DFT results

## WGeO4 [I41md, tetragonal]
GGA-PBEsol results
cell volume per atom: 11 Å³/atom

## Ru5Pt3 [Amm2, orthorhombic]
BEEF-vdW results
heat of formation: 0.1 eV per atom